Simulation summary

HSE06 predicts that Sc4Si5Ge3 in Cm, No. 8 has a ΔE_f of -0.53 eV per atom.